First-principles data

Compound; Space group; Case; Functional; Result; experiment
Li₂TeO₄; P2₁/c, no. 14; -; the Bethe-Salpeter equation (on r2SCAN's bands); "Bethe-Salpeter binding energy Eb of the first singlet exciton 1.052 eV; exciton singlet–triplet splitting 238.1 meV; lowest bright exciton oscillator strength for optimally polarised light 0.4 per nm³; first bright exciton's total oscillator strength 0.14 per nm³; offset above S1 of the lowest singlet exciton that is not optically dark 175 meV; energy of the first bright exciton relative to the lowest singlet exciton 718 meV"; -
K2Si4O9; P63/m; -; the Bethe-Salpeter equation (on r2SCAN's bands); "Bethe-Salpeter binding energy Eb of the first singlet exciton 0.906 eV; offset above S1 of the lowest singlet exciton that is not optically dark 249 meV; energy of the first bright exciton relative to the lowest singlet exciton 888 meV"; -
two-layer pseudowollastonite (CaSiO₃); C2/c, no. 15; -; the Bethe-Salpeter equation (on r2SCAN's bands); "Bethe-Salpeter binding energy Eb of the first singlet exciton 0.829 eV; exciton singlet–triplet splitting 121.1 meV; lowest bright exciton oscillator strength for optimally polarised light 1.45 per nm³; first bright exciton's total oscillator strength 0.48 per nm³; offset above S1 of the lowest singlet exciton that is not optically dark 0.000 meV; energy of the first bright exciton relative to the lowest singlet exciton 254 meV"; -
NdSiSe3; P21/c; -; the Bethe-Salpeter equation (on r2SCAN's bands); "Bethe-Salpeter binding energy Eb of the first singlet exciton 0.209 eV; exciton singlet–triplet splitting 29.7 meV; offset above S1 of the lowest singlet exciton that is not optically dark 13 meV"; -
α-Bi₂O₃; -; -; the Bethe-Salpeter equation (on r2SCAN's bands); "Bethe-Salpeter binding energy Eb of the first singlet exciton 0.257 eV; energy of the first bright exciton relative to the lowest singlet exciton 0.000 meV; offset above S1 of the lowest singlet exciton that is not optically dark 0.000 meV"; -
PmHCl₂; R3m, no. 160; -; the Bethe-Salpeter equation (on r2SCAN's bands); "Bethe-Salpeter binding energy Eb of the first singlet exciton 0.716 eV; exciton singlet–triplet splitting 242.4 meV; lowest bright exciton oscillator strength for optimally polarised light 12.3 per nm³; first bright exciton's total oscillator strength 8.23 per nm³; offset above S1 of the lowest singlet exciton that is not optically dark 0.000 meV; energy of the first bright exciton relative to the lowest singlet exciton 0.000 meV"; -
CeHf₃O₈; P-1, no. 2; -; the Bethe-Salpeter equation (on r2SCAN's bands); "Bethe-Salpeter binding energy Eb of the first singlet exciton 1.117 eV; exciton singlet–triplet splitting 132.7 meV; offset above S1 of the lowest singlet exciton that is not optically dark 0.000 meV"; -
In₂Sb₂C₄N₂H₁₆S₇; C2/c, no. 15; -; the Bethe-Salpeter equation (on r2SCAN's bands); "Bethe-Salpeter binding energy Eb of the first singlet exciton 0.717 eV; exciton singlet–triplet splitting 462.2 meV; lowest bright exciton oscillator strength for optimally polarised light 1.3 per nm³; first bright exciton's total oscillator strength 0.43 per nm³; offset above S1 of the lowest singlet exciton that is not optically dark 4 meV; energy of the first bright exciton relative to the lowest singlet exciton 4 meV"; -
YTa₃O₉; P2₁/m, no. 11; -; the Bethe-Salpeter equation (on r2SCAN's bands); "Bethe-Salpeter binding energy Eb of the first singlet exciton 0.721 eV; exciton singlet–triplet splitting 138.2 meV; offset above S1 of the lowest singlet exciton that is not optically dark 25 meV; energy of the first bright exciton relative to the lowest singlet exciton 55 meV"; -
Ho₂O₂Se; P-3m1, no. 164; -; the Bethe-Salpeter equation (on r2SCAN's bands); "Bethe-Salpeter binding energy Eb of the first singlet exciton 0.204 eV; offset above S1 of the lowest singlet exciton that is not optically dark 0.000 meV"; -
Cs₂NaScI₆; Fm-3m, no. 225; -; the Bethe-Salpeter equation (on r2SCAN's bands); "Bethe-Salpeter binding energy Eb of the first singlet exciton 1.084 eV; exciton singlet–triplet splitting 89.1 meV; lowest bright exciton oscillator strength for optimally polarised light 1.5 per nm³; first bright exciton's total oscillator strength 1.47 per nm³; offset above S1 of the lowest singlet exciton that is not optically dark 395 meV; energy of the first bright exciton relative to the lowest singlet exciton 395 meV"; -
NbSb₃O₈; Pc, no. 7; -; the Bethe-Salpeter equation (on r2SCAN's bands); "Bethe-Salpeter binding energy Eb of the first singlet exciton 0.283 eV; exciton singlet–triplet splitting 33.6 meV; lowest bright exciton oscillator strength for optimally polarised light 0.4 per nm³; first bright exciton's total oscillator strength 0.14 per nm³; offset above S1 of the lowest singlet exciton that is not optically dark 0.000 meV; energy of the first bright exciton relative to the lowest singlet exciton 0.000 meV"; -
olivine-type Cd₂GeO₄; -; -; the Bethe-Salpeter equation (on r2SCAN's bands); "Bethe-Salpeter binding energy Eb of the first singlet exciton 0.249 eV; offset above S1 of the lowest singlet exciton that is not optically dark 249 meV"; -
TmRhO₃; Pnma, no. 62; -; the Bethe-Salpeter equation (on r2SCAN's bands); "Bethe-Salpeter binding energy Eb of the first singlet exciton 0.477 eV; exciton singlet–triplet splitting 336.0 meV; offset above S1 of the lowest singlet exciton that is not optically dark 437 meV"; -
PrBO₃; Pnma, no. 62; -; the Bethe-Salpeter equation (on r2SCAN's bands); "Bethe-Salpeter binding energy Eb of the first singlet exciton 0.780 eV; exciton singlet–triplet splitting 54.1 meV; lowest bright exciton oscillator strength for optimally polarised light 1.4 per nm³; first bright exciton's total oscillator strength 0.462 per nm³; offset above S1 of the lowest singlet exciton that is not optically dark 5 meV; energy of the first bright exciton relative to the lowest singlet exciton 5 meV"; -
K₂TiSi₃O₉; R3, no. 146; -; the Bethe-Salpeter equation (on r2SCAN's bands); "Bethe-Salpeter binding energy Eb of the first singlet exciton 2.170 eV; exciton singlet–triplet splitting 218.8 meV; lowest bright exciton oscillator strength for optimally polarised light 0.2 per nm³; first bright exciton's total oscillator strength 0.17 per nm³; offset above S1 of the lowest singlet exciton that is not optically dark 22 meV; energy of the first bright exciton relative to the lowest singlet exciton 137 meV"; -
orthorhombic DyAlO₃; -; -; the Bethe-Salpeter equation (on r2SCAN's bands); "Bethe-Salpeter binding energy Eb of the first singlet exciton 0.667 eV; exciton singlet–triplet splitting 63.8 meV; lowest bright exciton oscillator strength for optimally polarised light 1.4 per nm³; first bright exciton's total oscillator strength 0.48 per nm³; offset above S1 of the lowest singlet exciton that is not optically dark 0.000 meV; energy of the first bright exciton relative to the lowest singlet exciton 94 meV"; -
perovskite NaMgH₃; -; -; the Bethe-Salpeter equation (on r2SCAN's bands); "Bethe-Salpeter binding energy Eb of the first singlet exciton 0.588 eV; offset above S1 of the lowest singlet exciton that is not optically dark 588 meV"; -
SrAl₄O₇; C2/c, no. 15; -; the Bethe-Salpeter equation (on r2SCAN's bands); "Bethe-Salpeter binding energy Eb of the first singlet exciton 0.732 eV; lowest bright exciton oscillator strength for optimally polarised light 1.0 per nm³; first bright exciton's total oscillator strength 0.34 per nm³; offset above S1 of the lowest singlet exciton that is not optically dark 0.000 meV; energy of the first bright exciton relative to the lowest singlet exciton 0.000 meV"; -
SrBi2Ta2O9; I4/mmm; -; the Bethe-Salpeter equation (on r2SCAN's bands); "Bethe-Salpeter binding energy Eb of the first singlet exciton 0.239 eV; offset above S1 of the lowest singlet exciton that is not optically dark 6 meV"; -
Rb2TiTeO6; Fm-3m; -; the Bethe-Salpeter equation (on r2SCAN's bands); "Bethe-Salpeter binding energy Eb of the first singlet exciton 0.199 eV; offset above S1 of the lowest singlet exciton that is not optically dark 199 meV; exciton singlet–triplet splitting 21.2 meV"; -
YBiSn2O7; Imma; -; the Bethe-Salpeter equation (on r2SCAN's bands); "Bethe-Salpeter binding energy Eb of the first singlet exciton 0.298 eV; offset above S1 of the lowest singlet exciton that is not optically dark 0.000 meV"; -
Hf3SiO8; P-43m; -; the Bethe-Salpeter equation (on r2SCAN's bands); "Bethe-Salpeter binding energy Eb of the first singlet exciton 0.839 eV; exciton singlet–triplet splitting 32.2 meV; lowest bright exciton oscillator strength for optimally polarised light 0.2 per nm³; first bright exciton's total oscillator strength 0.25 per nm³; offset above S1 of the lowest singlet exciton that is not optically dark 28 meV; energy of the first bright exciton relative to the lowest singlet exciton 28 meV"; -
(C₅H₆N₅)₂Cl₂·H₂O; P2/c, no. 13; -; the Bethe-Salpeter equation (on r2SCAN's bands); "Bethe-Salpeter binding energy Eb of the first singlet exciton 1.490 eV; exciton singlet–triplet splitting 1240.7 meV; lowest bright exciton oscillator strength for optimally polarised light 1.5 per nm³; first bright exciton's total oscillator strength 0.49 per nm³; offset above S1 of the lowest singlet exciton that is not optically dark 0.000 meV; energy of the first bright exciton relative to the lowest singlet exciton 0.000 meV"; -
SrCaTi₂O₆; Cmcm, no. 63; -; the Bethe-Salpeter equation (on r2SCAN's bands); "Bethe-Salpeter binding energy Eb of the first singlet exciton 0.438 eV; exciton singlet–triplet splitting 21.0 meV; offset above S1 of the lowest singlet exciton that is not optically dark 249 meV; energy of the first bright exciton relative to the lowest singlet exciton 249 meV"; -
α-Si₃N₄; -; -; the Bethe-Salpeter equation (on r2SCAN's bands); "Bethe-Salpeter binding energy Eb of the first singlet exciton 0.651 eV; exciton singlet–triplet splitting 133.0 meV; lowest bright exciton oscillator strength for optimally polarised light 0.2 per nm³; first bright exciton's total oscillator strength 0.14 per nm³; offset above S1 of the lowest singlet exciton that is not optically dark 383 meV; energy of the first bright exciton relative to the lowest singlet exciton 451 meV"; Si3N4 (γ, spinel, Fd-3m): exciton binding energy = 0.65 eV (approximate)
CaSeO₄; I4₁/a, no. 88; -; the Bethe-Salpeter equation (on r2SCAN's bands); "Bethe-Salpeter binding energy Eb of the first singlet exciton 1.482 eV; exciton singlet–triplet splitting 535.3 meV; lowest bright exciton oscillator strength for optimally polarised light 0.6 per nm³; first bright exciton's total oscillator strength 0.38 per nm³; offset above S1 of the lowest singlet exciton that is not optically dark 145 meV; energy of the first bright exciton relative to the lowest singlet exciton 145 meV"; -
BaSbF₅; Pbcm, no. 57; -; the Bethe-Salpeter equation (on r2SCAN's bands); "Bethe-Salpeter binding energy Eb of the first singlet exciton 1.365 eV; exciton singlet–triplet splitting 1429.8 meV; offset above S1 of the lowest singlet exciton that is not optically dark 0.000 meV; energy of the first bright exciton relative to the lowest singlet exciton 0.000 meV"; -
Ta₁₂MoO₃₃; C2, no. 5; -; the Bethe-Salpeter equation (on r2SCAN's bands); "Bethe-Salpeter binding energy Eb of the first singlet exciton 0.755 eV; offset above S1 of the lowest singlet exciton that is not optically dark 426 meV"; -
ZrO₂; Pca2₁, no. 29; -; the Bethe-Salpeter equation (on r2SCAN's bands); "Bethe-Salpeter binding energy Eb of the first singlet exciton 0.582 eV; exciton singlet–triplet splitting 49.4 meV; lowest bright exciton oscillator strength for optimally polarised light 1.7 per nm³; first bright exciton's total oscillator strength 0.57 per nm³; offset above S1 of the lowest singlet exciton that is not optically dark 15 meV; energy of the first bright exciton relative to the lowest singlet exciton 42 meV"; -
In2Sb2C4N2H16Se7; C2/c; -; the Bethe-Salpeter equation (on r2SCAN's bands); "Bethe-Salpeter binding energy Eb of the first singlet exciton 0.473 eV; exciton singlet–triplet splitting 264.6 meV; lowest bright exciton oscillator strength for optimally polarised light 0.7 per nm³; first bright exciton's total oscillator strength 0.23 per nm³; offset above S1 of the lowest singlet exciton that is not optically dark 0.000 meV; energy of the first bright exciton relative to the lowest singlet exciton 0.000 meV"; -
eulytite (Bi₄Si₃O₁₂); -; gap: HSE06; the Bethe-Salpeter equation (on r2SCAN's bands); "Bethe-Salpeter binding energy Eb of the first singlet exciton 0.677 eV; offset above S1 of the lowest singlet exciton that is not optically dark 6 meV; exciton singlet–triplet splitting 258.9 meV"; -